formula; system; functional; remark; relative weight of the specified vibration in the band [%]
Ir(111), with a quarter layer of O in fcc hollows (2×2); "band of the umbrella of CH3 bonded to C (mixed with the C-C stretch of CH bonded to two C and Ru; bend of CH bonded to two C and Ru; one mode per cell) at the reacting site after the step Ru(EtCp)2 → C14H17Ru* + H* (Ru(EtCp)2 dissociates at a C-H bond of an ethyl's CH3), 1.0 nm² cell"; r2SCAN+rVV10; the product may have lower forms; 52
β-Si3N4(0001) with 6.0 NH2 and 6.0 NH per nm²; "band of the wag of NH2 bonded to Hf and Si (mixed with the Si-N stretch of NH bonded to Hf and Si; the higher in wavenumber of 2 such; 2 modes per cell) at the reacting site after the step N-H* + N-HfCl3* → (N)2HfCl2* + HCl (earlier: HfCl4 binds at N-H and loses Cl as HCl), 1.5 nm² cell"; r2SCAN+rVV10; the product may have lower forms; 30
α-cristobalite SiO2(101) with 4.9 single silanols per nm²; "band of the rock of CH3 bonded to Si (the highest in wavenumber of 3 such; 3 modes per cell) at the reacting site before the step O-SiMe3* + SiH2(NEt2)2 → O-SiH2(NEt2)* + SiMe3(NEt2) (earlier: SiMe3(NMe2) binds at O-H and loses NMe2 as HNMe2), 1.6 nm² cell"; r2SCAN+rVV10; -; 71